First-principles data

[ωB97M-V/SMD//B3LYP-D4] Si-Si bond oxidation in an aqueous medium with HO2⁻ as the oxidant (silicon represented by a Si(OH)3-SiH3 cluster), microsolvated by 3 additional H2O, c(etchant) = 1 mol/L, oxidation in multiple steps (remark: this method missed its lab check): gas-phase electronic contribution to ΔG‡ at 25 °C = 5.8 kJ/mol, ΔΔG‡_solv (continuum model, 25 °C) = 26.9 kJ/mol, ΔZPVE term in ΔG‡ (25 °C) = -4.0 kJ/mol, ΔH_therm contribution to ΔG‡(25 °C) = -0.5 kJ/mol, contribution of the entropy of activation to ΔG‡ at 25 °C (−TΔS‡) = 2.8 kJ/mol
[ωB97M-V/SMD//B3LYP-D4] the aqueous cleavage of the Si-Si bond of Si(OH)2F-SiH3 (a cluster model of silicon) by HF, 3 further explicit waters, etchant at 1 mol/L, associative path (remark: this method missed its lab check): gas-phase electronic contribution to ΔG‡ at 25 °C = 91.4 kJ/mol, ΔΔG‡_solv (continuum model, 25 °C) = -60.8 kJ/mol, ΔZPVE term in ΔG‡ (25 °C) = 3.5 kJ/mol, ΔH_therm contribution to ΔG‡(25 °C) = 0.1 kJ/mol, contribution of the entropy of activation to ΔG‡ at 25 °C (−TΔS‡) = 47.4 kJ/mol